Computed values

With SevenNet-0 (machine-learned potential), we obtain for monoclinic barium bismuthate (space group C2/m) (+1% biaxial strain parallel to (001)) a strain energy of 1.643 meV atom⁻¹ and an average in-plane stress (tensile positive) of 1.511 GPa.